Simulation summary

tetragonal SrTiO₃ [No. 140], V_Sr-Hᵢ associate, charge 0, spin 1/2, about C1 symmetry, nucleus: O with 2 Ti at 1.88 to 1.98 Å and 3 Sr at 2.61 to 2.78 Å, 2.77 Å from the atom with the most spin by HSE06 (remark: this charge is never the stable one; some of the distortion may be the host's own) → principal ¹⁷O hyperfine value (smallest in size) 0.05 MHz, principal ¹⁷O hyperfine value (middle in size) -0.10 MHz, principal ¹⁷O hyperfine value (largest in size) -17.6 MHz, core-polarization part of the isotropic ¹⁷O hyperfine coupling 4.91 MHz